Simulation summary

Nb<sub>2</sub>OsB<sub>2</sub> [P4/mnc] by r²SCAN => density 11.06 g/cm3, E<sub>compound</sub> − E<sub>competing</sub> phases 24 meV atom⁻¹, crystal binding energy relative to isolated atoms 7.34 eV/atom, total DOS at the Fermi energy 0.45 per eV per atom